Compound; Space group; System; Functional; Remark; Result
gaseous HfCl4; -; name: hafnium tetrachloride; ωB97X-D3(BJ); -; "zero-point vibrational energy 0.131 eV; harmonic wavenumber of the lowest-frequency vibration 99 cm⁻¹; highest ν_harm 406 cm⁻¹"
the reaction Si3H8* → SiH3SiH2* + SiH3* on Si-terminated C54-TiSi2(111); -; -; harmonic transition-state theory on RPBE//rev-vdW-DF2; "an earlier saddle may be higher; it probably has a faster way to split; the reactant is unbound in this method, so this means little"; "log10 of the forward rate constant in s⁻¹ at 200 °C 9.1; log10 of the forward rate constant in s⁻¹ at 300 °C 9.7; log10 of the forward rate constant in s⁻¹ at 400 °C 10.1"
[Ru(OH)4(H2O)2] (solvent: water); -; octahedral, S = 1; ωB97M-V/SMD//B3LYP-D4 with no outer waters; -; "smallest WBI between Ru and coordinated OH⁻ 0.62; largest Ru–hydroxide Wiberg bond order 0.72; smallest WBI between Ru and a coordinated water molecule 0.23; Ru–H₂O Wiberg bond order (highest value) 0.24"
electron-impact ion-pair formation from gas-phase InCl2(OCH2CF3) yielding InCl2⁻ and rearranged OCH2CF3⁺; -; -; ωB97M-V//ωB97X-D3(BJ); not checked against measurements; minimum energy thermochemically required for the reaction at 0 K 7.62 eV
InGaZnO4 (amorphous, quench rate = 270 K/ps); -; "O atom (bonded to 3 In; 3.69 Å from the defect) at an O vacancy holding one H (charge -1; as H on metal; the missing O was bonded to 1 In, 1 Ga and 2 Zn; nearest metals Zn at 1.7 Å, Zn at 1.8 Å, Ga at 1.8 Å, In at 2.6 Å and Zn at 3.3 Å)"; HSE06 on r2SCAN geometries; "such values missed their lab check; a learned potential made the glass; it may ionize in a larger cell; metals trap two of the electrons, and in HSE06 such forms are almost never as stable as charge +1"; ¹⁷O QCC (C_Q) 5.06 MHz
the aqueous cleavage of the Si-H bond of Si-H at a corner of a ten-atom cage cut from silicon and capped with H, as on a (111) face (a cluster model of silicon) by HF2⁻; -; 3 further explicit waters, etchant at 1 mol/L, associative path; ωB97M-V/C-PCM//B3LYP-D4; this method missed its lab check; "Gibbs free energy of association of the separated reactants into the reactant complex at 25 °C 37.2 kJ/mol; free energy of activation from the separated reactants to the first transition state at 25 °C (Si–F bond formation with 2 hydrogen transfers) 73.8 kJ/mol; G_rel of the intermediate (adduct, 25 °C, separated reactants as reference) 62.8 kJ/mol; Gibbs energy change from the separated reactants to transition state 2 (Si–H bond scission accompanied by hydrogen transfer) at 25 °C 128.1 kJ/mol; ΔG(separated reactants → product complex) at 25 °C 10.8 kJ/mol"
Cu + Pt system (two neutral atoms in free space); -; lowest state found, E(AB) − E(A) − E(B); scalar-relativistic LDA; "not checked against measurements; lacks spin-orbit coupling, which matters here"; "energy relative to the separated atoms at R = 1 Å 159.8 eV; energy relative to the separated atoms at R = 1.1 Å 97.88 eV; energy relative to the separated atoms at R = 1.2 Å 59.84 eV; energy relative to the separated atoms at R = 1.3 Å 36.10 eV; energy relative to the separated atoms at R = 1.4 Å 21.06 eV; energy relative to the separated atoms at R = 1.5 Å 11.46 eV"
PF2O(ads) on Ru(0001); -; -; rev-vdW-DF2; -; "nearest-neighbour O_ads–Ru_surf distance 2.28 Å; nearest-neighbour P_ads–Ru_surf distance 2.25 Å; O-P bond length of the adsorbed species 1.58 Å; P-F bond length of the adsorbed species 1.59 Å"
single Mo adatom on W(110) with Ag in a quarter of its top layer; -; -; DFT-PBEsol; "the same calculation in r2SCAN+rVV10 missed its lab check on metal adatoms; the added element's arrangement is assumed"; energy change on adsorbing an isolated atom on the surface (negative if bound) -6.275 eV
NbCl5/α-Al2O3(0001) adsorption system, bare surface; -; coverage 0.73 per nm², reacted: split into NbCl4 (on Al and O) and Cl (on Al), 1 Nb-Cl bond opened; HSE06-D3//r2SCAN+rVV10; "not checked against measurements; other products may be lower"; ΔE_ads, reactive, from the gas phase (exothermic < 0) -3.80 eV
free-standing TiO2(100) thin film (rutile, P42/mnm, 2 cation layers); -; zero adsorbate coverage; HSE06 on r2SCAN+rVV10 geometries; "not checked against measurements; the film left that phase as it relaxed, and what it became depends on the search; the k-mesh can miss a band edge"; "IP (average of both sides) 9.85 eV; electron affinity χ (two-surface average) 4.69 eV; calculated band gap E_g (counting any surface states) 5.2 eV"
the reaction MoO2(NH2)Br2* → MoO2(NH)Br2* + H* on Mo/N-terminated β-Mo2N(001); -; -; RPBE//rev-vdW-DF2; this method puts whole depositions too far uphill; reaction energy for separately adsorbed reactants and products 0.53 eV
Ta(CH3OH)(CH3O)2(NH2)/ε-TaN(10-11) (N-terminated surface); -; -; rev-vdW-DF2; -; "q_Bader(ads) -0.26 e; work function change upon adsorption at one adsorbate per 1.12 nm² -1.49 eV; top harmonic vibrational frequency of the adsorbed species 3427 cm⁻¹"
Zr2Si; I4/mcm; silicon vacancy defect (v_Si); RPBE; the same calculation in r2SCAN missed its lab check on diffusion in compounds; effective defect formation energy in the stoichiometric compound at 300 °C 2.30 eV
surface reaction MoOCl4_ads → MoOCl3_ads + Cl_ads on Mo(110) with 8.0 × 10¹⁴ cm⁻² of preadsorbed Cl; -; slab cell with a surface area of 1.12 nm²; RPBE//rev-vdW-DF2; "the layer rearranges into a higher form than its reference, and a lower one may exist; only an estimate, as no saddle converged; it binds differently on the clean surface; the clean surface's value is doubtful; the top lies below the separated reactants or products"; change in apparent activation energy relative to the clean surface, both measured from the gas phase 3.80 eV
amorphous multicomponent oxide with In, Ga and Zn cations in a mole ratio of 4:2:3; -; "O atom (bonded to 1 In, 1 Ga and 1 Zn; 2.35 Å from the defect) at interstitial H (charge -1; as a hydroxyl; nearest metals Zn at 2.5 Å, In at 2.7 Å, In at 2.7 Å, In at 2.9 Å and Ga at 3.1 Å)"; DFT-r2SCAN; "such values missed their lab check; a learned potential made the glass; it may ionize in a larger cell; metals trap two of the electrons, and in HSE06 such forms are almost never as stable as charge +1; the sign means little, as η is near 1"; "¹⁷O QCC (C_Q) -3.27 MHz; η_Q 0.92"
Si(001)-2×1 with all other surface sites capped by Cl; -; band of the bend of SiH bonded to three Si (2 modes per cell) at the reacting site after the step H2Se(g) → SeH* + H* (at the two atoms of one dimer (bare Si and bare Si)), 2.4 nm² per periodic cell; rev-vdW-DF2; "not checked against measurements; the product may have lower forms"; infrared band strength per cell for out-of-plane polarisation 0.0 km/mol
amorphous multicomponent oxide with In, Ga and Zn cations in a mole ratio of 2:1:2; -; "O atom (bonded to 2 In and 1 Ga; to 2 In, 1 Ga and 1 Zn without the defect; 2.71 Å from the defect) at an O vacancy holding one H (charge -1; as H on metal; the missing O was bonded to 3 In and 1 Ga; nearest metals Ga at 1.6 Å, In at 2.2 Å, In at 2.4 Å, In at 2.5 Å and Ga at 3.4 Å)"; DFT-r2SCAN; "not checked against measurements; a learned potential made the glass; it may ionize in a larger cell; metals trap two of the electrons, and in HSE06 such forms are almost never as stable as charge +1; includes a lasting rearrangement of the glass; without the cell's charged background, about 0.2 eV higher per unit of positive charge; with the core hole its sign may differ"; "initial-state chemical shift of the O 1s binding energy from its mean in the defect-free film -0.05 eV; initial-state contribution to the O 1s binding energy shift, referenced to the same atom with no defect present -0.05 eV"
the gas-phase dissociative ionization e⁻ + Ti(OEt) → Ti⁺ + OEt + 2 e⁻; -; -; B2GP-PLYP-D3(BJ)//ωB97X-D3(BJ); "not checked against measurements; a ground state's spin is unsure; a structure keeps a stray imaginary mode"; minimum energy thermochemically required for the reaction at 0 K 10.65 eV
gaseous As(OMe)3; -; name: trimethoxyarsine; CCSD(T)//ωB97X-D3(BJ); "not checked against measurements; the ion is at best metastable"; "EA_ad -0.37 eV; vertical electron detachment energy of the anion 1.81 eV"
CoSi2; Fm-3m; fluorite structure, uniaxial tension along [210], all other stress components relaxed; DFT-r2SCAN; -; "d(Si–Si) (most elongated Si–Si bond, tensile strain ε = 0%) 2.656 Å; d(Si–Si) (most elongated Si–Si bond, tensile strain ε = 1%) 2.682 Å; d(Si–Si) (most elongated Si–Si bond, tensile strain ε = 2.5%) 2.722 Å; d(Si–Si) (most elongated Si–Si bond, tensile strain ε = 5%) 2.793 Å; d(Si–Si) (most elongated Si–Si bond, tensile strain ε = 7.5%) 2.867 Å; d(Si–Si) (most elongated Si–Si bond, tensile strain ε = 10%) 2.943 Å"
LaPdIn2; Cmcm; r2SCAN-optimized geometry with lattice parameters a < c < b; LAK + Boltzmann transport with a constant mean free path; not checked against measurements; "orbital contribution to the transverse MR ratio (3-axis avg., B·λ = 100 T·nm) 1.6 %; orbital contribution to the transverse MR ratio (3-axis avg., B·λ = 1000 T·nm) 39 %; ordinary (orbital) longitudinal magnetoresistance averaged over three axes at a field–mean-free-path product of 100 T nm 0.76 %; ordinary (orbital) longitudinal magnetoresistance averaged over three axes at a field–mean-free-path product of 1000 T nm 17 %"
4H-SiC; -; silicon-site magnesium (Mg_Si), lattice site of multiplicity 2 and Wyckoff letter a, bonded to 4 C, bond lengths averaging 1.88 Å; DFT-HSE06; "a lower state may be missing; the host's gap may be too narrow"; "(0/-1) acceptor level above the valence band 0.70 eV; (0/-1) acceptor level below the conduction band 2.44 eV; (-1/-2) double acceptor level above the valence band 1.20 eV; (-1/-2) double acceptor level below the conduction band 1.94 eV"
an isolated pair of neutral Sr and I atoms; -; lowest electronic state found, positive if the I end is positive; scalar-relativistic r2SCAN; -; "dipole moment at a separation of 0.8 Å -2.16 D; dipole moment at a separation of 0.9 Å -2.20 D; dipole moment at a separation of 1 Å -2.31 D; dipole moment at a separation of 1.1 Å 0.46 D; dipole moment at a separation of 1.2 Å -0.01 D; dipole moment at a separation of 1.3 Å -0.44 D"
Cu; Fm-3m; He–vacancy complex, helium with 12 Cu in its first coordination shell; RPBE on rescaled r2SCAN geometries; not checked against measurements; "interstitial He–vacancy binding energy without zero-point correction (positive = attractive) 2.45 eV; vacancy trap binding energy for the helium interstitial (attraction positive, r2SCAN ZPVE included) 2.46 eV"
S impurity at the Σ5 (310)[001] symmetric tilt grain boundary in face-centered cubic Ir; -; area per solute atom of 0.94 nm²; DFT-PBEsol; the same calculation in r2SCAN missed its lab check; E_seg,min (from a bulk Ir substitutional site, negative if bound) -2.04 eV
interstitially incorporated Al in amorphous WO3; -; in charge state +3, mean value across supercells; PBEsol on r2SCAN geometries; "not checked against measurements; a learned potential made the glass; a lower path may be missing"; barrier for 10 Å migration out of its deepest site 2.56 eV
gas-phase reaction Si(OH)(OtBu)3 → Si(OH)(OtBu)2 + OtBu; -; -; r2SCAN-D4//PBE0-D3(BJ); not checked against measurements; bond strength as the dissociation enthalpy at T = 298 K 492.4 kJ/mol
Sn_Si in NiSi2(111) (Si termination, depth 1.4 Å); -; -; r2SCAN+rVV10 on rescaled rev-vdW-DF2 geometries; "the same calculation in rev-vdW-DF2 missed its lab check on pure metals; metastable, as the impurity lies lower away from the site"; "energy to substitute tin for silicon, with solid α-tin and solid silicon as reservoirs 1.60 eV; energy of segregation from the corresponding site 4.6 Å deep to this site (negative if favorable) 0.20 eV"
amorphous SiO2 with 4.1 OH per nm²; -; "etch step (*O)SiF3 + PF3(g) → *OPF2 + SiF4(g) (PF3 breaking the last Si-O back bond; once the site has reacted with 2 HF), at the Si that starts bonded to F at 1.56, F at 1.57, F at 1.57 and O at 1.60 Å, whose 1.60 Å bond breaks, 1.45 nm² cell"; rev-vdW-DF2//r2SCAN+rVV10; "r2SCAN+rVV10 missed its lab check on barriers; a higher saddle may lie on the way; one patch of a glass that a learned potential made; one site of one small amorphous model; the surface is metastable, as it has a lower form"; "intrinsic activation barrier (referenced to the adsorbed reactants) 1.57 eV; transition-state energy minus the sum of the isolated reactant energies 1.28 eV; E(TS) − E(adsorbed products) 1.12 eV; overall activation energy (maximum energy rise from any state to any later state, desorption included) 1.57 eV"
gas-phase DEA reaction IrO2F + e⁻ → IrO2 + F⁻; -; -; B2GP-PLYP-D3(BJ)//ωB97X-D3(BJ); not checked against measurements; minimum energy thermochemically required for the reaction at 0 K 0.78 eV
Ti adatom on fcc Rh(100), one per surface cell; -; surface cell area 116 Å²; PBEsol + Boltzmann transport; the same calculation in r2SCAN missed its lab check; "drift-momentum loss fraction 1 − p on electron scattering (specular = 0) 0.505; resistivity size-effect coefficient per surface, Δρ × t, thick-film limit 3.38 μΩ cm nm; diffuse scattering cross section per defect 14.4 Å²; defect-induced increase in the resistivity-thickness product, scaled to a defect density of 1 nm⁻² 0.96 μΩ cm nm"